DFT results

Task: estimate the r2SCAN + SOC result for Ba2CoO4 (Cmcm).
Answer: magnetocrystalline anisotropy K 0.13 MJ/m³ and magneto-crystalline anisotropy energy E_MCA 0.11 meV per magnetic atom

Q: What does r2SCAN + SOC give for MoFeAl2 (P4/mmm)?
A: The Fe orbital magnetic moment (spin quantization axis along c) is 0.047 Bohr magnetons, the orbital moment per Mo atom (M ∥ a) is -0.006 Bohr magnetons and the orbital moment per Fe atom (M ∥ a) is 0.046 Bohr magnetons.

Task: estimate the r²SCAN result for CrRh4Pt4 (I4/mmm).
Answer: Vzz(Pt) -1.65 ×10²¹ V/m² and EFG asymmetry (Pt) 0.97

Q: What does r2SCAN+rVV10 give for the 197Au Mössbauer spectrum of K4AuBr3 (Cmmm)?
A: The Au Mössbauer ΔEQ is -0.07 mm/s, the Vzz(Au) is -0.56 ×10²¹ V/m² and the EFG asymmetry (Au) is 0.79.

Task: estimate the r²SCAN result for the 193Ir Mössbauer spectrum of Mg3Ir2CuIn3 (P-62m).
Answer: Ir Mössbauer ΔEQ 0.12 mm/s, Vzz(Ir) 0.78 ×10²¹ V/m² and EFG asymmetry (Ir) 0.00

Q: What does HSE06, corrected for spin-orbit coupling give for monoclinic perovskite BiMnO3 (C2/c)?
A: The E_f is -1.4 eV/atom.

Q: What does r2SCAN + SOC give for Zr2MnZn (P4/mmm)?
A: The Zr orbital magnetic moment (spin quantization axis along c) is -0.019 Bohr magnetons, the Mn orbital magnetic moment (spin quantization axis along c) is -0.004 Bohr magnetons, the orbital moment per Zr atom (M ∥ a) is -0.014 Bohr magnetons and the orbital moment per Mn atom (M ∥ a) is 0.002 Bohr magnetons.

Task: estimate the r2SCAN0 result for ErSi2 (P6/mmm).
Answer: E_f -0.5 eV/atom

Q: What does r²SCAN give for the 197Au Mössbauer spectrum of ScAu2Al (P63/mmc)?
A: The Au Mössbauer ΔEQ is -0.08 mm/s, the Vzz(Au) is -0.72 ×10²¹ V/m² and the EFG asymmetry (Au) is 0.00.

Task: estimate the r²SCAN result for double perovskite La2MgSnO6.
Answer: h⁺ polaron eff. mass 4.0 mₑ

Q: What does r²SCAN give for non-crystalline B0.55C0.33N0.12 (3.109 g/cc) (remark: a learned potential made the glass)?
A: The total dielectric constant (electronic + ionic) is 14.926.

Q: What does HSE06 give for an arsenic vacancy in BeGeAs2 (I-42d)?
A: The (1+/0) thermodynamic transition level above the valence band edge is 0.16 eV, the (1+/0) thermodynamic transition level below the conduction band edge is 1.13 eV, the (0/1-) thermodynamic transition level above the valence band edge is 0.60 eV and the (0/1-) thermodynamic transition level below the conduction band edge is 0.70 eV.

Task: estimate the r2SCAN with HSE06 band edges result for chlorine at the oxygen position in ordered Cd0.5Zn0.5O (Pna21) (Wyckoff position 4a at (0.1, 0.14, 0.41), chemical potentials most favourable to the defect) (remark: further charges may be stable).
Answer: formation energy E_f of the defect with charge +1 for a Fermi level at the top of the valence band -1.48 eV and formation energy E_f of the defect with charge 0 for a Fermi level at the top of the valence band 0.10 eV

Task: estimate the r2SCAN+rVV10 with HSE06 band edges result for monolayer BiOBr on Ru(0001) (remark: this method failed a lab check: a barrier's change between two contacts, against spectra).
Answer: Schottky barrier height for electrons -0.598 eV

Q: What does HSE06 + SOC give for BaNi2S4 (P21/m)?
A: The largest principal value of the undoped σ/τ tensor at 900 K is 8.2e-05 ×10¹⁸ per Ω m s, the undoped σ/τ along the second-best conducting axis at 900 K is 4e-05 ×10¹⁸ per Ω m s and the relaxation-time-normalized conductivity at 900 K (undoped, third-highest principal value) is 3.5e-05 ×10¹⁸ per Ω m s.

Q: What does r²SCAN give for La2IrO6 (P21/c)?
A: The Vzz(Ir) is -6.87 ×10²¹ V/m² and the EFG asymmetry (Ir) is 0.92.

Q: What does r2SCAN+rVV10 with HSE06 band edges give for the rhombohedral GeSb2Te4(0001)/hexagonal MoS2(0001) heterointerface (remark: this method missed its lab check)?
A: The CBM of the film relative to the substrate is -0.28 eV.

Task: estimate the r²SCAN result for BaIr4In2Ge4 (I-42m).
Answer: Ir quadrupolar coupling magnitude 317 MHz and highest Ir NQR frequency 159 MHz

Q: What does r²SCAN give for the 197Au Mössbauer spectrum of Y2Ir3AuGe4 (P-4m2)?
A: The Au Mössbauer ΔEQ is 1.24 mm/s, the Vzz(Au) is 11.7 ×10²¹ V/m² and the EFG asymmetry (Au) is 0.00.

Q: What does r2SCAN+rVV10 and r2SCAN give for YBiSe3 (R3m)?
A: The h⁺ polaron eff. mass is 1.5 mₑ.

Q: What does HSE06 + SOC give for holes in AgCuIn2Se4 (I-4)?
A: The Seebeck coefficient α for a doping density of 1e+18/cm³ at 600 K is 618 μV K⁻¹, the Seebeck coefficient α for a doping density of 1e+19/cm³ at 600 K is 422 μV K⁻¹, the Seebeck coefficient α for a doping density of 1e+20/cm³ at 600 K is 236 μV K⁻¹ and the Seebeck coefficient α for a doping density of 1e+21/cm³ at 600 K is 104 μV K⁻¹.

Q: What does r2SCAN+rVV10 with HSE06 band edges give for monolayer MoSi2N4 stacked on monolayer PbI2?
A: The CBM of the top layer relative to the bottom layer is 0.747 eV.

Task: estimate the r2SCAN with HSE06 band edges result for a hafnium antisite on the calcium site in Ca2HfO4 (Pbam) (at the defect's most favorable μ limit) (remark: further charges may be stable).
Answer: defect formation energy E^f for a mid-gap Fermi level -2.07 eV

Task: estimate the r2SCAN shifted to the HSE06 gap + SOC result for NpO3F2 (C2/m).
Answer: direct contribution to the absorption coefficient at 589 nm 4.0 per μm